AgCaZn (C2/m) by DFT (r2SCAN) → calculated band gap 0.00 eV
LiMnS5Sm2 (Cmc2_1) by DFT (r2SCAN) (remark: 4f levels left out) → calculated band gap 0.67 eV
AlLaNi (C2/m) by DFT (r2SCAN) → calculated band gap 0.00 eV [observed: AlLaNi (phase not stated): band gap = 0 eV (a metal, no gap)]
F6Fr2GdNa (Fm-3m) by DFT (r2SCAN) → calculated band gap 6.25 eV